Computed values

CuAl$_{2}$ in #140, randomly distributed O interstitials, 11.9 defects per 100 lattice sites, static lattice, directionally averaged; LDA + Kubo-Greenwood on PBEsol geometries (remark: not checked against measurements; a cell changed shape, which a film might not allow); ρ$_{res}$ 58.5 μΩ·cm; ratio of residual resistivity ρ$_{0}$ to defect content 4.9 μΩ cm per % of sites